Simulation summary

compound & system & method & remark & result \\
\hline
amorphous In-Ga-Zn oxide (In:Ga:Zn = 2:3:1) & In atom (neighbours O at 2.06, 2.08, 2.10 and 2.16 Å; nearest metal Ga at 3.19 Å; 4.06 Å from the defect) at an O vacancy (charge +1; the missing O was bonded to 1 In, 1 Ga and 1 Zn; nearest metals Ga at 1.7 Å, Zn at 2.0 Å, In at 2.1 Å, In at 3.2 Å and Zn at 3.5 Å) & LAK on r²SCAN geometries & a learned potential made the glass; this form is never the stable one in HSE06 & net s spin on the atom (in its PAW sphere) 0.007 electrons; net p spin on the atom (in its PAW sphere) 0.003 electrons; net d spin on the atom (in its PAW sphere) 0.000 electrons \\
the aqueous cleavage of the Si-O bond of Si(OH)2F-OSiH3 (a cluster model of SiO2) by HCl & 3 further explicit waters, etchant at 1 mol/L, its parts already together, direct path with no adduct & LC-ωPBE-D3(BJ)/SMD//B3LYP-D4 & this method missed its lab check & Gibbs energy of the reactant complex relative to the separated reactants (25 °C) 12.5 kJ/mol; Gibbs energy of the transition state relative to the separated reactants (Si-Cl forms, Si-O breaks and 2 H transfers, 25 °C) 87.1 kJ/mol; Gibbs energy of the product complex relative to the separated reactants (25 °C) 57.8 kJ/mol \\
amorphous 3:1:1 indium-gallium-zinc oxide & H atom (neighbours Zn at 1.73 Å (which has 3 O), In at 1.90 Å (5 O); nearest O at 2.74 and 2.83 Å) at an O vacancy holding one H (charge 0; as H on metal; the missing O was bonded to 3 In; nearest metals In at 1.9 Å, In at 2.1 Å, In at 2.5 Å, Zn at 2.6 Å and In at 3.6 Å) & HSE06 on r²SCAN geometries & not checked against measurements; a learned potential made the glass; this form is never the stable one in HSE06 & isotropic ¹H hyperfine coupling 111 MHz; principal ¹H hyperfine value (smallest in size) 107 MHz; principal ¹H hyperfine value (middle in size) 109 MHz; principal ¹H hyperfine value (largest in size) 118 MHz \\
perovskite (SrTiO₃)_4 containing 1 substitutional Ba at Sr positions & (001) film at -3% biaxial strain, space group Cmm2 & DD-PBE0 on r²SCAN+rVV10 geometries & not checked against measurements; for one orientation of the dopants & calculated band gap 3.61 eV \\